cuprous oxide (#63), (100) surface plane, 5.5-Å-thick slab by r2SCAN+D4 → IP 4.7 eV; vs measured: Cu2O (Pn-3m): ionisation energy = 5.15 eV (photoemission threshold)